First-principles data

formula; symmetry; system; functional; specific surface energy [J m-2]
Cs2Sb; Pnma; (010) surface, 9.5 Å film; DFT (r2SCAN); 0.3